At the DFT-r2SCAN level, Mg2NiRhSb2 (Ibam) shows a plasma frequency of 3.51 eV, a rms Fermi velocity of 4.05 ×10⁵ m/s, a resistivity times mean free path of 17.4 ×10⁻¹⁶ Ω m², a lowest plasma frequency of 3.07 eV, a highest plasma frequency of 4.15 eV and a resistivity times mean free path along best axis of 12.2 ×10⁻¹⁶ Ω m².
At the DFT-r2SCAN level, RuZn2La3Sr3O12 (Cm, no. 8) shows a nearest neighbours (Ru–O) of 1.91 Å, a nearest neighbours (Zn–O) of 1.96 Å, a nearest neighbours (La–O) of 2.26 Å and a nearest neighbours (Sr–O) of 2.41 Å.
According to DFT-r2SCAN, ScRh3Al2 (P4/mmm) has a resistivity times mean free path along worst axis of 27.1 ×10⁻¹⁶ Ω m².
At the r2SCAN+rVV10 level, C6H22N4OS3Sn (P-1, no. 2) shows a nearest neighbours (H–O) of 0.97 Å, a nearest neighbours (N–H) of 1.02 Å, a nearest neighbours (H–C) of 1.09 Å, a nearest neighbours (N–C) of 1.46 Å, a nearest neighbours (H–S) of 2.22 Å and a nearest neighbours (Sn–S) of 2.34 Å.
According to DFT-r2SCAN, In6Au5 (C2/m, no. 12) has a states at Fermi level with spin-orbit coupling of 0.40 per eV per atom.
According to DFT-r2SCAN, GaZn2CuSc4 (R-3m, no. 166) has a shear modulus of 48.8 GPa, a Young's modulus of 123 GPa, a Poisson ratio of 0.26, a density of 5.08 g/cm³, a hydrostatic bulk modulus of 86.4 GPa and a universal anisotropy index of 1.2.
According to DFT-HSE06, KCO (I4/mmm) has a theoretical least direct gap of 3.63 eV and a theoretical band gap with spin-orbit coupling of 3.61 eV.
At the r2SCAN+U+rVV10 level, Rb2NiBr6 (Fm-3m) shows a volume of 29 Å³/atom.
At the DFT-r2SCAN level, ZrHf2 (Cmcm, no. 63) shows a states at the Fermi level of 0.64 per eV per atom.
At the DFT-r2SCAN level, GaIr2YB (Cmcm, no. 63) shows an electrons per atom (filled shells, Y 4d) of 1.9, a band centre from the Fermi level (filled shells, Y 4d) of -2.92 eV, an electrons per atom (filled shells, Ir 5d) of 7.9, a band centre from the Fermi level (filled shells, Ir 5d) of -3.22 eV, an electrons per atom (filled shells, Ga 4s) of 1.2 and a band centre from the Fermi level (filled shells, Ga 4s) of -7.43 eV.
At the DFT-r2SCAN level, Li2NiP2 (P4/mbm) shows an electrons per atom (filled shells, Ni 3d) of 8.9, a band centre from the Fermi level (filled shells, Ni 3d) of -2.82 eV, an electrons per atom (filled shells, P 3p) of 4.0 and a band centre from the Fermi level (filled shells, P 3p) of -4.40 eV.
At the DFT-r2SCAN level, Zn2Ni9Sc (P4/mmm, no. 123) shows an energy of formation of -0.2 eV/atom.
At the DFT-r2SCAN level, GaNaAs (C2/m, no. 12) shows a mean electron mass of 0.15 m_e.
At the r2SCAN+rVV10 level, Ca2GaBiAs (P21/m) shows a unscreened plasma energy of free electrons of 2.21 eV, a least unscreened plasma energy over polarisations of 1.42 eV, a lowest plasmon of 12.97 eV, a sunlight absorbed by an opaque piece of 63 %, a daylight through a 10 nm film of 40 % and a width of hyperbolic range of 0.08 eV.
At the DFT-r2SCAN level, ordered Mg0.5Zn0.5Al3 (Amm2, no. 38) shows a wavelength (dip in reflectance) of 700 nm and a reflectance (dip in reflectance) of 81 %.
At the DFT-r2SCAN level, In4Y3 (Immm, no. 71) shows a resistivity times mean free path along worst axis of 34.1 ×10⁻¹⁶ Ω m² and a spin polarisation of current of 25 %.